compound  system  functional  remark  result
aqueous cleavage of the Hf-N bond of Hf(NH2)3-NHHf(NH2)3 (a cluster model of a nitrogen-rich nitride of Hf) by F⁻  3 further explicit waters, etchant at 1 mol/L, a path on which the metal first binds the new group  ωB97M-V/SMD//B3LYP-D4  this method missed its lab check; includes the metal's uptake of water; the metal may hold too few waters; forms with a further bridge, which can be much lower, were left out  reactant complex (RC) electronic energy relative to infinitely separated reactants -382.2 kJ mol⁻¹; electronic energy of the first transition state (Hf-F bond formation) relative to the separated reactants -363.9 kJ mol⁻¹; INT electronic energy vs. separated reactants (non-water ligand added to metal, target bond unbroken) -428.4 kJ mol⁻¹; electronic energy ΔE of the second TS (rupture of the Hf–N bond) measured from the separated reactants -383.8 kJ mol⁻¹; ΔE_elec of the product complex vs. separated reactants -402.0 kJ mol⁻¹
the aqueous cleavage of the Si-O bond of SiH2(OH)-OSiH3 (a cluster model of hydrogen silsesquioxane) by HF with H3O⁺  3 further explicit waters, etchant at 1 mol/L, its parts already together, associative path  ωB97M-V/SMD//B3LYP-D4  this method missed its lab check  reactant complex (RC) electronic energy relative to infinitely separated reactants -29.8 kJ mol⁻¹; ΔE_elec of TS1 (Si–F formation, 3 H transfers) vs. separated reactants -9.8 kJ mol⁻¹; electronic energy of the first intermediate (adduct) relative to the separated reactants -57.2 kJ mol⁻¹; Eel(TS2, H transfer) − Eel(separated reactants) -22.8 kJ mol⁻¹; relative electronic energy of the second intermediate (adduct, separated reactants set to zero) -30.0 kJ mol⁻¹; electronic energy of TS3 (H transfer) relative to the separated reactants -30.3 kJ mol⁻¹
Si-O hydrolysis aided by F⁻ (aqueous, SiO2 modeled as the cluster Si(OSiH3)(OH)2-OSiH3)  3 further explicit waters, etchant at 1 mol/L, associative path  ωB97M-V/SMD//B3LYP-D4  this method missed its lab check  reactant complex (RC) electronic energy relative to infinitely separated reactants -60.9 kJ mol⁻¹; electronic energy of the first transition state (Si-O bond formation) relative to the separated reactants -23.7 kJ mol⁻¹; electronic energy of the first intermediate (adduct) relative to the separated reactants -29.6 kJ mol⁻¹; Eel(TS2, H transfer) − Eel(separated reactants) -11.8 kJ mol⁻¹; relative electronic energy of the second intermediate (adduct, separated reactants set to zero) -17.7 kJ mol⁻¹; electronic energy of TS3 (H transfer) relative to the separated reactants -4.7 kJ mol⁻¹
aqueous Si(OH)2F-OSiH3 + OH⁻ reaction (Si–O cleavage, SiO2 cluster model)  no further explicit waters, etchant at 1 mol/L, associative path  ωB97M-V/SMD//B3LYP-D4  this method missed its lab check; with so few waters the separated reactants lie too high, so the etchant seems too reactive  reactant complex (RC) electronic energy relative to infinitely separated reactants -105.5 kJ mol⁻¹; ΔEel(separated reactants → TS1, Si–O formation + H transfer) -54.3 kJ mol⁻¹; relative electronic energy of the adduct intermediate (separated reactants set to zero) -132.2 kJ mol⁻¹; electronic energy ΔE of the second TS (rupture of the Si–O bond) measured from the separated reactants -80.6 kJ mol⁻¹; ΔE_elec of the product complex vs. separated reactants -96.9 kJ mol⁻¹
breaking of the Si–O bond by an aqueous OH⁻ ion in a Si(NHSiH3)(OSiH3)(OH)-OSiH3 cluster representing silicon oxynitride  3 further explicit waters, etchant at 1 mol/L, associative path  ωB97M-V/SMD//B3LYP-D4  this method missed its lab check  reactant complex (RC) electronic energy relative to infinitely separated reactants -84.3 kJ mol⁻¹; ΔEel(separated reactants → TS1, Si–O formation + H transfer) -43.6 kJ mol⁻¹; relative electronic energy of the adduct intermediate (separated reactants set to zero) -95.4 kJ mol⁻¹; electronic energy ΔE of the second TS (rupture of the Si–O bond) measured from the separated reactants -59.5 kJ mol⁻¹; ΔE_elec of the product complex vs. separated reactants -89.8 kJ mol⁻¹
the aqueous cleavage of the Si-C bond of Si(OH)3-CH2SiH3 (a cluster model of SiC or SiCO) by acid hydrolysis with H3O⁺  4 further explicit waters, etchant at 1 mol/L, direct path with no adduct  ωB97M-V/SMD//B3LYP-D4  this method missed its lab check; probably too high, as the hydronium must stay beside the bond  reactant complex (RC) electronic energy relative to infinitely separated reactants -42.9 kJ mol⁻¹; electronic energy of the first transition state relative to the separated reactants (H transfer) 99.9 kJ/mol; electronic energy of the intermediate relative to the separated reactants (with the bond whole) 79.9 kJ/mol; electronic energy of the second transition state relative to the separated reactants (Si-O forms, Si-C breaks and H transfer) 96.3 kJ/mol; ΔE_elec of the product complex vs. separated reactants -110.2 kJ mol⁻¹
Si–O bond-breaking reaction of the SiO2 model cluster Si(OSiH3)(OH)2-OSiH3 with HO2⁻ (O–O bond retained) in water  3 further explicit waters, etchant at 1 mol/L, associative path  ωB97M-V/SMD//B3LYP-D4  this method missed its lab check  reactant complex (RC) electronic energy relative to infinitely separated reactants -85.4 kJ mol⁻¹; electronic energy of the first transition state (Si-O bond formation) relative to the separated reactants -44.8 kJ mol⁻¹; relative electronic energy of the adduct intermediate (separated reactants set to zero) -75.8 kJ mol⁻¹; electronic energy ΔE of the second TS (rupture of the Si–O bond) measured from the separated reactants -27.5 kJ mol⁻¹; ΔE_elec of the product complex vs. separated reactants -60.5 kJ mol⁻¹
aqueous cleavage of the Si-O bond of Si(OSiH3)2(CH3)-OSiH3 (a cluster model of a low-k organosilicate) by H2O2 (keeping its O-O bond)  3 further explicit waters, etchant at 1 mol/L, associative path  ωB97M-V/SMD//B3LYP-D4  this method missed its lab check  reactant complex (RC) electronic energy relative to infinitely separated reactants -28.3 kJ mol⁻¹; ΔE_elec of TS1 (Si–O formation, 2 H transfers) vs. separated reactants 38.6 kJ mol⁻¹; relative electronic energy of the adduct intermediate (separated reactants set to zero) 31.7 kJ mol⁻¹; electronic energy of TS2 (Si–O bond cleavage and 2 H transfers) relative to separated reactants 37.8 kJ mol⁻¹; ΔE_elec of the product complex vs. separated reactants -9.9 kJ mol⁻¹
the aqueous cleavage of the In-O bond of In(OH)2(H2O)-OGa(OH)2(H2O) (a cluster model of an oxide of In, Ga, Zn or Sn, such as IGZO or ITO) by HF  3 further explicit waters, etchant at 1 mol/L, a path on which the metal first binds the new group  ωB97M-V/SMD//B3LYP-D4  this method missed its lab check; includes the metal's uptake of water; the metal may hold too few waters; forms with a further bridge, which can be much lower, were left out  reactant complex (RC) electronic energy relative to infinitely separated reactants -134.7 kJ mol⁻¹; electronic energy of the first transition state relative to the separated reactants (In-F forms and In-O breaks) -104.1 kJ/mol; INT electronic energy vs. separated reactants (non-water ligand added to metal, target bond unbroken) -147.3 kJ mol⁻¹; electronic energy ΔE of the second TS (rupture of the In–O bond) measured from the separated reactants -102.4 kJ mol⁻¹; ΔE_elec of the product complex vs. separated reactants -125.3 kJ mol⁻¹
aqueous cleavage of the Si-N bond of Si(OPO(OH)2)(OH)2-NHSiH3 (a cluster model of nitride in phosphoric acid) by water  3 further explicit waters, in pure water, associative path  ωB97M-V/SMD//B3LYP-D4  this method missed its lab check  reactant complex (RC) electronic energy relative to infinitely separated reactants -74.6 kJ mol⁻¹; electronic energy of the first transition state (Si-O bond formation) relative to the separated reactants -57.1 kJ mol⁻¹; electronic energy of the first intermediate (adduct) relative to the separated reactants -70.9 kJ mol⁻¹; Eel(TS2, H transfer) − Eel(separated reactants) -67.0 kJ mol⁻¹; relative electronic energy of the second intermediate (adduct, separated reactants set to zero) -92.5 kJ mol⁻¹; electronic energy of the third transition state (Si–N bond breaking) with respect to the separated reactants -69.3 kJ mol⁻¹
the aqueous cleavage of the Si-H bond of Si(NH2)3-H (a cluster model of hydrogen-rich nitride or polysilazane) by water  3 further explicit waters, in pure water, associative path  ωB97M-V/SMD//B3LYP-D4  this method missed its lab check  reactant complex (RC) electronic energy relative to infinitely separated reactants -35.7 kJ mol⁻¹; ΔEel(separated reactants → TS1, Si–O formation + H transfer) 26.5 kJ mol⁻¹; electronic energy of the first intermediate (adduct) relative to the separated reactants -76.5 kJ mol⁻¹; electronic energy of the second transition state relative to the separated reactants (Si-O forms and 2 H transfers) -7.2 kJ/mol; relative electronic energy of the second intermediate (adduct, separated reactants set to zero) -89.3 kJ mol⁻¹; electronic energy of the third transition state (Si–H bond breaking) with respect to the separated reactants -6.8 kJ mol⁻¹
aqueous cleavage of the Si-O bond of SiF2-O in the ring SiF2O(SiH2O)3 (a cluster model of SiO2) by water (helped by H3PO4)  3 further explicit waters, etchant at 1 mol/L, associative path  ωB97M-V/SMD//B3LYP-D4  this method missed its lab check  reactant complex (RC) electronic energy relative to infinitely separated reactants -44.9 kJ mol⁻¹; electronic energy of the first transition state (Si-O bond formation) relative to the separated reactants -25.0 kJ mol⁻¹; electronic energy of the first intermediate (adduct) relative to the separated reactants -45.6 kJ mol⁻¹; electronic energy change from the isolated reactants to transition state 2 (2 transfers of hydrogen) -22.2 kJ mol⁻¹; relative electronic energy of the second intermediate (adduct, separated reactants set to zero) -47.5 kJ mol⁻¹; electronic energy of the third transition state relative to the separated reactants (Si-O breaks and 2 H transfers) -9.5 kJ/mol